Computed values

- rhombohedral ordered CdS0.25Se0.5Te0.25 [R3m, rhombohedral], biaxially strained by -1% in the (10-10) plane: Stillinger-Weber (force field) (remark: without LO-TO splitting) highest phonon wavenumber at q = 0 (without LO–TO splitting) 355 cm^-1
- tetragonal In3AgSb2Te2 [P-4m2, tetragonal]: optB88-vdW average volume per atom 36.3 Å^3/atom
- HfZr2RuN4 [P-6m2]: r2SCAN meta-GGA ρ 9.382 g/cm³, average nearest-neighbour interatomic distance 2.237 Å, length of lattice vector a 3.145 Å, lattice constant c 10.70 Å, mean Ru-site bond distance (CN = 6) 2.230 Å
- tetragonal CdK2GeSe4 [I-4, tetragonal]: DD-RSH-CAM calculated E_gap 3.18 eV
- Be2SnZn2S5 [Imm2]: r2SCAN meta-GGA electron band mass 0.44 m0
- stannite Cu2HgGeTe4 [I-42m]: r2SCAN meta-GGA (remark: without LO-TO splitting) highest phonon wavenumber at q = 0 (without LO–TO splitting) 222 cm^-1
- cubic SnCdF6 [Fm-3m, cubic], at 16 gigapascals: HISS calculated min. direct gap 7.237 eV
- Na2TiCrS4 [P2/m], on the lattice of Na2TiCrSe4: MACE-MPA-0 (machine-learned potential) (remark: without LO-TO splitting) highest phonon wavenumber at q = 0 (without LO–TO splitting) 267 cm^-1